Computed values

- LaCo2B2C in I4/mmm, no. 139: DFT (r2SCAN) states at the Fermi level 0.35 per eV per atom
- Hf3Fe2Ir in P4/mmm, no. 123: DFT (r2SCAN) states at the Fermi level 0.40 per eV per atom
- AgAu6Ga in P4/mmm: DFT (r2SCAN) states at the Fermi level 0.32 per eV per atom
- Lu2Ni2In in P4/mbm, no. 127: DFT (r2SCAN) states at the Fermi level 0.53 per eV per atom
- VSe3 in P21/m, no. 11: r²SCAN+rVV10 states at the Fermi level 0.21 per eV per atom
- AcRuAsH in P4/nmm, no. 129: DFT (r2SCAN) states at the Fermi level 0.44 per eV per atom
- CaIrO3 in P6322, no. 182: DFT (r2SCAN) states at the Fermi level 0.43 per eV per atom
- Zr3NiPdAuZn3 in P-6, no. 174: DFT (r2SCAN) states at the Fermi level 0.67 per eV per atom
- La2Rh2Sn in P4/mbm: DFT (r2SCAN) states at the Fermi level 0.56 per eV per atom
- SrAu2 in I41/amd: DFT (r2SCAN) states at the Fermi level 0.34 per eV per atom
- SrRhCu in C2/m: DFT (r2SCAN) states at the Fermi level 0.56 per eV per atom
- Ca2Ni3Al9 in Cmcm, no. 63: DFT (r2SCAN) states at the Fermi level 0.18 per eV per atom